Computed values

Q: What does PBEsol on HSE06 geometries give for Mg on the Ga site adjacent to a Ga vacancy (MgGa–VGa) in wurtzite gallium nitride (charge -1, spin 3/2, about C1 symmetry, nucleus: Ga with 4 N at 1.89 to 1.96 Å, 1.89 Å from the atom with the most spin) (remark: the isotropic part lacks core polarization)?
A: The isotropic hyperfine parameter a(⁶⁹Ga) is -32.6 MHz and the ⁶⁹Ga anisotropic hyperfine parameter b (A∥ = a + 2b) is 0.59 MHz.